We ran r2SCAN+rVV10 on orthorhombic Pb₂Sn₂S₃Te (space group Amm2) and found that its a-axis length is 8.519 Å, its unit cell dimension b is 4.207 Å, its unit-cell parameter c is 11.92 Å, its crystallographic density D_x is 6.809 g cm⁻³, its average nearest-neighbor distance is 2.717 Å and its mean shortest distance from S to any other atom is 2.605 Å.
When an Al_Mn center in orthorhombic Ba₂MnS₃ (space group Pnma) (25% Al-doped) is calculated with r²SCAN (remark: not the ground state), the a-axis length is 8.839 Å, the unit cell dimension b is 4.330 Å, the unit-cell parameter c is 17.12 Å, the average distance from the dopant site to its 4 nearest neighbors is 2.343 Å and the relative change in mean atomic volume is -0.538 %.
We ran r²SCAN on P substituting for N in Ni3N (space group P6322) (1 in 6) and found that its a-axis length is 4.666 Å, its unit-cell parameter c is 4.248 Å, its average distance from the dopant site to its 6 nearest neighbors is 2.099 Å and its relative change in mean atomic volume is 4.275 %.
We ran HSE on a S_O center in rhombohedral SrZnC₂O₆ (space group R3̄) (1 out of 24) and found that its a-axis length is 4.925 Å, its unit-cell parameter c is 17.04 Å, its avg. dopant–NN distance is 1.732 Å and its relative change in mean atomic volume is 2.923 %.
When a La_Mo center in A15 Mo₃Sn (space group Pm3̄n) (4.17% La-doped) is calculated with r²SCAN, the a-axis length is 5.141 Å, the average distance from the dopant site to its 14 nearest neighbors is 3.062 Å and the relative change in mean atomic volume is 2.852 %.
We ran r²SCAN on wurtzite cadmium selenide and found that its a-axis length is 4.343 Å, its unit-cell parameter c is 7.083 Å, its crystallographic density D_x is 5.492 g cm⁻³, its average nearest-neighbor distance is 2.657 Å and its shortest interatomic distance is 2.657 Å. In the lab, it shows a = 4.3, c = 7.02 Å (hexagonal, single crystal) and a density of 5.66 g/cm³ (cadmoselite, wurtzite type, X-ray density).
When a Ca_Mg center (site 1 of 3) in orthorhombic Mg₅Zn₂O₇ (space group Immm) (10% Ca-doped) is calculated with HSE, the a-axis length is 3.021 Å, the unit cell dimension b is 4.269 Å, the unit-cell parameter c is 21.14 Å, the average distance from the dopant site to its 6 nearest neighbors is 2.246 Å and the relative change in mean atomic volume is 3.414 %.
When a slab cut parallel to the (100) plane of MgLa₂Ga₂ (film thickness ~8 Å, plane indexed on the ordered lattice) is calculated with GGA-PBEsol, the a-axis length is 4.583 Å, the unit cell dimension b is 7.513 Å, the average nearest-neighbor distance is 2.935 Å and the thickness t measured between outermost atomic centres is 5.993 Å.
We ran HSE on a Cl_F center (site 3 of 3) in monoclinic CaVF₅ (space group C2/c) (1 out of 20) and found that its a-axis length is 9.253 Å, its unit cell dimension b is 6.476 Å, its unit-cell parameter c is 7.675 Å, its avg. dopant–NN distance is 2.300 Å and its relative change in mean atomic volume is 2.118 %.
When Bi substituting for Al in fluorite-type PtAl2 (space group Fm-3m) (1 in 16) is calculated with r²SCAN, the a-axis length is 5.966 Å, the average distance from the dopant site to its 4 nearest neighbors is 2.692 Å and the relative change in mean atomic volume is 3.146 %.
When Sn substituting for Bi in Zr6FeBi2 (space group P31m) (1 in 6) is calculated with r²SCAN (remark: doubtful: a reported test of magnetic order or of stability may not show what is said of it), the a-axis length is 7.881 Å, the unit-cell parameter c is 3.693 Å, the average distance from the dopant site to its 9 nearest neighbors is 3.048 Å and the relative change in mean atomic volume is -0.031 %.
We ran r²SCAN on CsIrS2 (space group P63/mmc) and found that its a-axis length is 3.761 Å and its unit-cell parameter c is 14.60 Å.
When Ir substituting for Rh in Sr3Au2Rh2Ge4 (space group C2/m) (1 in 6) is calculated with r²SCAN, the a-axis length is 6.122 Å, the unit cell dimension b is 25.67 Å, the unit-cell parameter c is 4.309 Å, the average distance from the dopant site to its 4 nearest neighbors is 2.486 Å and the relative change in mean atomic volume is -0.062 %.
We ran r²SCAN on tetragonal NbRuCu (space group I4mm) and found that its a-axis length is 3.245 Å and its unit-cell parameter c is 8.284 Å.
We ran HSE on tetragonal YbNbO₄ (ytterbium niobate) (space group I4₁/amd) and found that its a-axis length is 7.113 Å, its unit-cell parameter c is 6.587 Å, its crystallographic density D_x is 6.575 g cm⁻³, its average nearest-neighbor distance is 1.895 Å and its mean Nb–neighbor distance (4 nearest neighbors) is 1.830 Å.
When a Li_V center in L12 VIr₃ (1 out of 8) is calculated with r²SCAN, the a-axis length is 3.806 Å, the average distance from the dopant site to its 12 nearest neighbors is 2.718 Å and the relative change in mean atomic volume is -0.253 %.